DFT results

Compound & Case & Method & Average Al–O bond length over 3 bonds to the defect Al [Å] & Bond length r(F–Si) in the defect centre [Å] \\
\hline
low quartz (silicon dioxide) & $\mathrm{F_{i}}$–$\mathrm{Al_{Si}}$ pair, q = -1, point group C1 & RPBE at r2SCAN's lattice & 1.730 & 1.811 \\